DFT results

DFT-PBEsol predicts that MgMnW2O8 (P-1, No. 2) (superlattice with 2/2 periodicity) (remark: not the ground state) has a magnetization M of 0.42 Bohr magnetons per atom.
DFT-r2SCAN predicts that In2GaAlAs4 (Cm, No. 8) has a formation energy of -0.44 eV per atom.
DFT-HSE06 gives Ti2GaO (P63/mmc, No. 194) a formation energy of -1.51 eV per atom.
vdW-DF-cx predicts that Nb6GaPt (Pm-3) has a calculated energy gap of 0.00 eV.
DFT-HSE06 predicts that L12 CoPt3 (remark: doubtful: it includes the strain energy of another functional's geometry) has a formation energy of -0.37 eV per atom.
DFT-r2SCAN gives Si2SnGe (P-4m2) (2 + 2 superlattice) a density ρ of 4.254 g/cc, a mean distance to the closest neighbouring atom of 2.488 Å, a lattice parameter a of 4.086 Å, a unit-cell parameter c of 11.58 Å, an average distance from Ge to its 4 nearest neighbors of 2.444 Å and an average distance from Sn to its 4 nearest neighbors of 2.566 Å.
DFT-PBEsol gives MgZnSi (Pmmn, No. 59) (superlattice with 2/2 periodicity) a K_0 of 66 GPa.
DFT-r2SCAN predicts that In4Sb (P-3m1, No. 164) (remark: doubtful: differences from other cells or methods may come from unequal k-meshes, smearings or other settings) has a density ρ of 7.176 g/cc, a mean distance to the closest neighbouring atom of 3.319 Å, a lattice parameter a of 3.401 Å, a unit-cell parameter c of 13.42 Å and an average distance from Sb to its 12 nearest neighbors of 3.355 Å.
LDA (VWN) predicts that AlGaTe3 (Imm2, No. 44) (superlattice with 1/1 periodicity) has a harmonic mean of the directional hole effective masses of 0.318 m0.
SevenNet-0 (machine-learned potential) predicts that W2IrPt (P2/m, No. 10) (superlattice with 4/4 periodicity) has an average volume per atom of 15.4 Å3/atom.
DFT-PBEsol gives Nb2Co3Ge (P63/mmc) a formation energy of -0.39 eV per atom.
DFT-r2SCAN predicts that SiGeO4 (I-4, No. 82) (superlattice with 1/1 periodicity) has an effective mass of electrons of 0.54 m0.